DFT results

PBE+D3(BJ) predicts that Sb2SSeI2 in P21/m has a lattice constant a of 8.529 Å, a b of 4.083 Å and a c of 10.26 Å. PBE gives In_Cd in SnCdS3 in R-3, no. 148 (site fraction 1/6) a lattice constant a of 6.644 Å, a c of 18.11 Å, an avg. dopant–NN distance (3 neighbors) of 2.608 Å and a relative change in volume per atom of 0.903 %. PBEsol predicts that InGaSbBi in R3m, no. 160 has a lattice constant a of 4.587 Å, a c of 87.81 Å, a crystal density of 6.418 g/cm³, a mean NN distance of 2.759 Å and an average bond length from Sb to its 4 closest atoms of 2.765 Å. PBEsol predicts that As_Si (site 1 of 5) in Pt8GeSi7 in Pm, no. 6 (dopant: As, 7.14%) has a lattice constant a of 5.608 Å, a b of 7.295 Å, a c of 5.945 Å, an avg. dopant–NN distance (8 neighbors) of 2.689 Å and a relative change in volume per atom of 0.977 %.